First-principles data

Formula & Space group & System & Method & Surface energy σ [J/m²] \\
\hline
ZrCuGa & Pnma & (010) surface, 8.3 Å film & MACE-MPA-0 (machine-learned potential) & 1.62 \\